DFT results

When interstitial Li in ZnTe in F-43m (with the pure elements as reservoirs) is calculated with hybrid DFT (HSE06) (remark: a lower state may be missing; not checked against measurements), the formation energy with Fermi level in mid gap is -0.39 eV, the most stable charge with Fermi level in mid gap is 1 e and the formation energy with Fermi level at valence band top (charge +1) is -1.55 eV. We ran r²SCAN with HSE06 band edges on Nb on Zn's site in zinc-blende ZnS in F-43m (with the pure elements as reservoirs) (remark: not checked against measurements) and found that its formation energy with Fermi level in mid gap is 1.39 eV and its most stable charge with Fermi level in mid gap is 1 e. When the Mg_i defect in Ge4Se3S in #2 (an ordered alloy, with the pure elements as reservoirs) is calculated with rev-vdW-DF2 with HSE06 band edges (remark: a lower state may be missing; not checked against measurements), the formation energy with Fermi level in mid gap is 0.05 eV and the most stable charge with Fermi level in mid gap is 2 e. We ran hybrid DFT (HSE06) on the Pd_Ge defect in cristobalite-like germanium(IV) selenide in #122 (with the pure elements as reservoirs) (remark: a hybrid suits this metal reservoir poorly; not checked against measurements) and found that its formation energy with Fermi level in mid gap is 1.61 eV, its most stable charge with Fermi level in mid gap is -1 e, its formation energy with Fermi level at valence band top (charge +2) is 1.46 eV, its formation energy with Fermi level at valence band top (charge 0) is 2.02 eV, its formation energy with Fermi level at valence band top (charge -1) is 2.83 eV and its formation energy with Fermi level at valence band top (charge -2) is 4.41 eV. When the K_Al defect in GaAl7N8 in #8 (an ordered alloy, on the 2a site with 4 N neighbours at a mean 1.90 Å, with the pure elements as reservoirs) is calculated with hybrid DFT (HSE06) (remark: a lower state may be missing; not checked against measurements), the formation energy with Fermi level in mid gap is 8.32 eV, the most stable charge with Fermi level in mid gap is -2 e, the formation energy with Fermi level at valence band top (charge 0) is 9.80 eV, the formation energy with Fermi level at valence band top (charge -1) is 11.37 eV and the formation energy with Fermi level at valence band top (charge -2) is 13.55 eV. When Ir on Y's site in YAG (Y3Al5O12) in Ia-3d (with the pure elements as reservoirs) is calculated with rev-vdW-DF2 with HSE06 band edges (remark: not checked against measurements), the formation energy with Fermi level in mid gap is 11.07 eV and the most stable charge with Fermi level in mid gap is 0.00 e. When the Re_Zr defect in hafnium zirconate in #2 (an ordered alloy, with the pure elements as reservoirs) is calculated with hybrid DFT (HSE06) (remark: a hybrid suits this metal reservoir poorly; not checked against measurements), the formation energy with Fermi level in mid gap is 7.40 eV, the most stable charge with Fermi level in mid gap is 1 e, the formation energy with Fermi level at valence band top (charge +3) is 1.44 eV, the formation energy with Fermi level at valence band top (charge +2) is 2.76 eV, the formation energy with Fermi level at valence band top (charge +1) is 4.68 eV and the formation energy with Fermi level at valence band top (charge 0) is 7.65 eV. We ran rev-vdW-DF2 with HSE06 band edges on La on Ga's site in Ga7AlAs8 in F-43m (an ordered alloy, on the 4a site with 4 As neighbours at a mean 2.46 Å, with the pure elements as reservoirs) (remark: not converged with the cell's size; not checked against measurements) and found that its formation energy with Fermi level in mid gap is 0.35 eV and its most stable charge with Fermi level in mid gap is 0.00 e. When the Cd_Al defect in YAl3N4 in #8 (an ordered alloy, on the 2a site with 4 N neighbours at a mean 1.96 Å, with the pure elements as reservoirs) is calculated with rev-vdW-DF2 with HSE06 band edges (remark: not converged with the cell's size; not checked against measurements), the formation energy with Fermi level in mid gap is 3.41 eV and the most stable charge with Fermi level in mid gap is -1 e. We ran hybrid DFT (HSE06) on Pb on Sc's site in cubic Sc2O3 in Ia-3 (on the 8a site with 6 O neighbours at a mean 2.12 Å, with the pure elements as reservoirs) (remark: a hybrid suits this metal reservoir poorly; not checked against measurements) and found that its formation energy with Fermi level in mid gap is 8.30 eV, its most stable charge with Fermi level in mid gap is 1 e, its formation energy with Fermi level at valence band top (charge +1) is 5.44 eV and its formation energy with Fermi level at valence band top (charge -1) is 11.35 eV. When the Zr_Ga defect in GaAl3P4 in #215 (an ordered alloy, with the pure elements as reservoirs) is calculated with r²SCAN with HSE06 band edges (remark: not checked against measurements), the formation energy with Fermi level in mid gap is 0.21 eV and the most stable charge with Fermi level in mid gap is 1 e. We ran r²SCAN with HSE06 band edges on Ru on Zn's site in MgZn3Se4 in P-43m (an ordered alloy, with the pure elements as reservoirs) (remark: not checked against measurements) and found that its formation energy with Fermi level in mid gap is 3.25 eV and its most stable charge with Fermi level in mid gap is 0.00 e.